First-principles data

r2SCAN+rVV10 run on Co diffusion along the coincidence interface of Cu(111) with two sheets of 2H-MoS2, 19:12 lattice match, 6.6° rotation, strains of -0.2% and -0.2% in MoS₂ (remark: the same calculation in r2SCAN missed its lab check; an idealized interface) finished: migration energy of the substitutional cobalt–copper vacancy complex along [-101] = 1.05 eV, migration energy of the substitutional cobalt–copper vacancy complex along [1-21] = 1.05 eV, migration activation energy Em of interstitial(cy) Co parallel to [-101] = 1.58 eV, migration activation energy Em of interstitial(cy) Co parallel to [1-21] = 1.58 eV